Computed values

DFT-PBE run on IrPtSi2 (Pmn21, No. 31) finished: mass density = 12.34 g/cm3, ⟨d_NN⟩ = 2.419 Å, a = 3.573 Å, unit cell dimension b = 5.479 Å, unit-cell edge length c = 6.094 Å, mean Pt-site bond distance (CN = 10) = 2.676 Å